Simulation summary

r²SCAN run on tetragonal BaIr2Sn2 (P4/nmm) finished: average Bader charge of Ba = 1.29 e, average Bader charge of Ir = -1.17 e, average Bader charge of Sn = 0.52 e
r²SCAN run on orthorhombic CaLaZn4 (Imm2) finished: C11 = 116 GPa, C12 = 24.4 GPa, C13 = 38.7 GPa, C22 = 78.8 GPa, C23 = 29.8 GPa, C33 = 77.8 GPa
r²SCAN run on La2IrPdP2O2 (P-4m2), 193Ir Mössbauer spectrum finished: Ir Mössbauer isomer shift with respect to iridium metal = -0.20 mm/s
r²SCAN run on Ta5Ir4Pd (P4/mmm) finished: per-atom electron population of the occupied Ta(5d) states = 3.9, EF-referenced center of mass of the occupied Ta 5d partial DOS = -2.83 eV, per-atom electron population of the occupied Ir(5d) states = 7.9, EF-referenced center of mass of the occupied Ir 5d partial DOS = -3.44 eV, per-atom electron population of the occupied Pd(4d) states = 9.2, EF-referenced center of mass of the occupied Pd 4d partial DOS = -3.94 eV